Calculated properties

OH-terminated α-cristobalite SiO2(101) bearing 4.9 single Si–OH groups per square nanometer, C atom (in CH4GaO; bonded to 3 H and Ga) of the adsorbed product of the step O-GaMe2* + H2O → O-GaMe(OH)* + CH4 (earlier: GaMe3 binds at O-H and loses Me as CH4), adsorbed at an areal density of 0.61/nm² by PBEsol ΔSCF on r2SCAN+rVV10 geometries (remark: its lab check passed, but had no case like this; the product may have lower forms) → C 1s core ionization energy (relative to the vacuum level of the surface with no adsorbate, calibrated using one experimental peak) 290.08 eV